First-principles data

According to r2SCAN, Zn at the coincidence interface of Ir(111) with Ti-terminated TiN(111) (one solute atom per 1.02 nm², matched at 16:13 surface cells, rotated by 13.9°, TiN strained by 0.8% and 0.8%) (remark: not checked against measurements; an idealized interface, with no sites tried inside the TiN; the conductor would break within itself first) has a free-surface segregation energy, solute on the TiN fracture surface, referenced to a substitutional site in bulk iridium (negative if bound) of -0.01 eV.